Q: What does r2SCAN meta-GGA give for Si substituting for Ni at the metastable form of the coincidence interface of Si-terminated NiSi2(111) with O-terminated α-quartz SiO2(0001) (most stable configuration, interfacial area of 0.88 nm² per antisite, 7:4 surface-cell matching, rotated 19.1°, strains of 2.4% and 2.4% applied to SiO2) (remark: an idealized interface, with no sites tried inside the SiO2; the partner has distorted; the clean interface may be only metastable)?
A: The shortest Si-Ni bond length at the antisite atom is 2.30 angstrom, the distance from the Si antisite atom to the nearest other Si atom is 2.34 angstrom, the Bader charge on the Si antisite atom is 0.24 e and the atomic volume of the Si antisite from Voronoi tessellation is 15.4 Å3.